DFT results

Crystal	System	Functional	Remark	Result
elementary step HCHO* → CH₂* + O* on the Rh(111) surface precovered by 2.5 Me-amd nm⁻²	1.57 nm² cell, Me-amd: N,N'-dimethylacetamidinate	RPBE//rev-vdW-DF2	not checked against measurements	surface reaction energy ΔE, each adsorbate in its own cell -0.06 eV
Si₀.₅Ge₀.₅(100) 2×1 with a single F bonded to each dimer atom	etch step F(g) → F (on the site's own Ge), with the surface's Ge-F parted, and Si-F formed (the first reaction of F• near the Ge-Si back bond of (*Si)GeF3; once the site has reacted with 2 F2), site with one Ge atom initially bonded to three F (1.70, 1.74, 1.75 Å) and one Si (2.38 Å), 1.22 nm² surface cell	HSE06-D3(BJ)//r2SCAN+rVV10	not checked against measurements; its electronic state is in doubt; one random arrangement of the alloy	reaction energy relative to the separated reactants -3.28 eV
bond scission in adsorbed SiBr₂I yielding SiBrI* + Br* on the Si/Ti-terminated (131) plane of the C54 polymorph of TiSi₂ (Miller indices for a < b < c)	-	optB88-vdW//rev-vdW-DF2	not checked against measurements; a bond is so stretched that an adsorbate may be little more than its pieces	surface reaction energy ΔE, each adsorbate in its own cell -1.20 eV
reaction of Co(CH₂CHCH₂)* with H* forming Co* and CH₃CHCH₂* on Co/Si-terminated CoSi₂(110)	-	r2SCAN+rVV10//rev-vdW-DF2	this method puts whole depositions too far uphill	surface reaction energy ΔE, each adsorbate in its own cell -0.76 eV
the reaction SiH2Cl2* → SiHCl2* + H* on Co/Si-terminated CoSi(100) precovered with 3.2 Me-amd per nm²	1.56 nm² cell, Me-amd: N,N'-dimethylacetamidinate	RPBE//rev-vdW-DF2	not checked against measurements; it may split as it lands; the layer rearranges into a lower form than its reference; the layer has a lower arrangement that the search missed	surface reaction energy ΔE, each adsorbate in its own cell 0.67 eV
reaction AlH(N(CH3)2)* → AlH* + N(CH3)2* on Al-terminated D023-ZrAl3(110)	-	rev-vdW-DF2	this method puts whole depositions too far uphill	surface reaction energy ΔE, each adsorbate in its own cell -0.06 eV
elementary step Ir(cyclo[CH₂CH₂CHCHCH₂CHCHCH])(MeCp)(ads) → Ir(MeCp)(ads) + cyclo[CH₂CH₂CHCHCH₂CHCHCH](ads) on Ir(100)	-	r2SCAN+rVV10//rev-vdW-DF2	this method puts whole depositions too far uphill; an adsorbate's ring lies on the surface, and has nearly left its metal; close to its periodic image, so may depend on the cell's size	surface reaction energy ΔE, each adsorbate in its own cell -0.81 eV
the reaction Al(Me-amd)(CH3)2* → Al(CH3)2* + Me-amd* on Al/Cu-terminated η2-CuAl(001) (axes b < c < a)	Me-amd: N,N'-dimethylacetamidinate	r2SCAN+rVV10//rev-vdW-DF2	this method puts whole depositions too far uphill	surface reaction energy ΔE, each adsorbate in its own cell -0.17 eV
amorphous SiO₂ with 4.1 OH groups per square nanometer	reaction O-H* + O-Co(iPr-amd)* → (O)2Co* + HiPr-amd (later ligand exchange; following O-H* + Co(iPr-amd)2 → O-Co(iPr-amd)* + HiPr-amd; the grafted Co is bonded to one O of the surface; iPr-amd = N,N'-diisopropylacetamidinato), periodic surface cell, 1.45 nm²	r2SCAN+rVV10	not checked against measurements; its electronic state is in doubt; may be largely strain; one patch of a glass that a learned potential made; the initial surface has a lower form; the reference surface isn't in its lowest form	reaction energy ΔE_r to the isolated products 1.36 eV; surface reaction energy excluding product desorption -0.95 eV
surface reaction CHCHCHC_ads → CCHCHC_ads + H_ads on single-crystal Pt(111)	-	rev-vdW-DF2	not checked against measurements	surface reaction energy ΔE, each adsorbate in its own cell -0.17 eV
silicon (100) surface in the 2×1 reconstruction with one fluorine atom at each end of every dimer	etch step (*Si)2(*SiF)SiF + NF3(g) → (*Si)(*SiF)SiF2 + *Si(NF2) (NF3 breaking the Si-Si back bond), supercell cross-section 1.18 nm²	HSE06-D3(BJ)//r2SCAN+rVV10 with a ωB97M-V cluster correction	not checked against measurements; other bonds change too	product energy relative to the separated reactants -1.84 eV
formation of Co(acac)2* + acac* from Co(acac)3* on Co(0001)	acac: acetylacetonate	optB88-vdW//rev-vdW-DF2	this method puts whole depositions too far uphill	surface reaction energy ΔE, each adsorbate in its own cell -0.40 eV